{"compound": "hafnium titanium oxide (HfTi2O6)", "space_group": "C222", "method": "SevenNet-l3i5 (machine-learned potential)", "volume [Å³/atom]": 22}
{"compound": "VWN2", "space_group": "R-3m", "method": "PW91", "remark": "doubtful", "density of states within about 0.2 eV of the Fermi level [states/eV per atom]": 0.812, "mean Fermi velocity [10⁵ m/s]": 4.303}
{"compound": "zinc tin oxide (ZnSnO2)", "space_group": "P4mm", "method": "MS2", "remark": "doubtful: it includes the strain energy of another functional's geometry", "formation energy [eV/atom]": -1.1}
{"compound": "HfZrGe2O8", "space_group": "C222", "method": "DFT-PBEsol", "formation energy [eV/atom]": -2.5}
{"compound": "Cu2PdSn intermetallic", "space_group": "F-43m", "method": "DFT-PBEsol", "volume [Å³/atom]": 15}
{"compound": "yttrium manganese silicide (Y3Mn4Si4)", "space_group": "Immm", "method": "DFT-PBE", "formation energy [eV/atom]": -0.5}
{"compound": "CsRe2O6", "space_group": "Fd-3m", "method": "MACE-MPA-0 (machine-learned potential)", "volume [Å³/atom]": 15}
{"compound": "ZrCrN2", "space_group": "R-3m", "method": "DFT-r2SCAN", "remark": "doubtful: it includes the strain energy of another functional's geometry", "formation energy [eV/atom]": -1.3}
{"compound": "magnesium tin arsenide (MgSnAs2)", "space_group": "R3m", "system": "+3% uniaxial strain along [0001], other dimensions held", "method": "DFT-PBEsol", "energy relative to the unstrained cell [meV/atom]": 5.401, "uniaxial stress, positive in tension [GPa]": 1.952}
{"compound": "WSe2", "space_group": "P63/mmc", "system": "on the lattice of WS2", "observed": "unstrained WSe2 (2H, P63/mmc): smallest direct gap = 1.78 eV (single crystal, 117 K, A exciton series limit, n = 2 to 5, thickness above 200 nm, exciton absorption series)", "method": "HSE06@PBE", "calculated smallest direct gap [eV]": 1.865}
{"compound": "BaCaLuAsO6", "space_group": "P4/nmm", "method": "DFT-PBE", "energy relative to the F-43m order [meV/atom]": -13.92}
{"compound": "GeHf5N8", "space_group": "F-43m", "method": "MACE-MPA-0 (machine-learned potential)", "shear modulus (Hill average) [GPa]": 94.96, "Young's modulus (Hill average) [GPa]": 246.8, "elastic constant C11 [GPa]": 305.2, "elastic constant C12 [GPa]": 154.9, "elastic constant C44 [GPa]": 111.0, "Poisson's ratio (Hill average)": 0.299}